compound; symmetry; system; functional; remark; result
PtPdTeSe3; Pc; (010) slab, 12.0 Å film; DFT-r2SCAN; doubtful: it includes the strain energy of another functional's geometry; surface energy 0.67 J/m2
MgY3Ir2; P4/mmm; (101) slab, 9.9 Å film; DFT-PBEsol; -; work function 3.57 eV
Y3CuAl3Ge2; P-62m; -; DFT-PBEsol; -; calculated band gap 0.00 eV
EuRhSi3; I4mm; (100) slab, 8.3 Å film; DFT-PBEsol; -; "density of states within about 0.2 eV of the Fermi level 1.109 states/eV per atom; spin polarisation near the Fermi level 58.89 %; largest spin moment on one atom 6.724 μB"
Ta2VO6; P-31m; (11-20) slab, 5.2 Å film; TASK; -; net magnetic moment 0.33 μB/atom
BeZnTe2; Cm; Cu_Zn (site 2 of 2), 1 in 8; r2SCAN+rVV10; -; substitution energy 1.28 eV
vacancy-ordered double perovskite Cs2HfBr6; Fm-3m; -; DFT (LDA); -; calculated smallest direct gap 3.221 eV
GeTe; P4/m; Pb_Ge (5-fold site), 1 in 16; DFT-r2SCAN; -; "lattice constant a 11.48 Å; lattice constant c 4.036 Å; mean distance from the doped site to its 5 nearest neighbours 3.067 Å; change in volume per atom 2.196 %"